formula	space group	system	method	remark	result
tetragonal SnCuO2	P4mm	-	PBE+D3	doubtful: it includes the strain energy of another functional's geometry	formation energy -0.75 eV/atom
cubic CsKMnH6(110) surface	F-43m	thickness t = 9.0 Å	PBE	-	ionization potential 4.89 eV